According to HSE06, MgPd2Al (P4/mmm) has a density of states within about 0.4 eV of the Fermi energy of 0.311 states/eV per atom and an ω_max(Γ) of the simulation cell of 300.9 1/cm.
At the HSE06 level, Rb2NaInI3Cl (Pm) shows a mass per unit volume of 3.547 g/cm3, an avg. NN distance r_NN of 3.246 Å, a length of lattice vector a of 8.447 Å, a unit-cell edge length b of 4.897 Å, a lattice constant c of 8.626 Å and an angle between the a and c axes of the conventional cell of 108.0 degrees.
According to HSE06, BaAgO2 (P4/mmm) has a theoretical band gap E_g of 0.00 eV.
According to PET-OMat-S (machine-learned potential), Rh3PtB4 (C222) has an ω_max(Γ) of the simulation cell of 762.8 1/cm.